Simulation summary

Formula  Case  Theory  Remark  Log10 of the diffusivity in m²/s (25 °C)  Log10 of the diffusivity in m²/s (100 °C)  Log10 of the diffusivity in m²/s (400 °C)
excess helium atom in a-MoN  avg. over cells, w/o tunneling  PBEsol + harmonic transition-state theory on rescaled r2SCAN geometries and vibrations  not checked against measurements; an unconverged hop may be higher; the chain of hops may not join up in DFT; a lower path may have been missed; for H in metallic glasses such barriers are mostly above the measured ones; a learned potential made the glass; may be off by several orders of magnitude  -54.8  -45.1  -27.9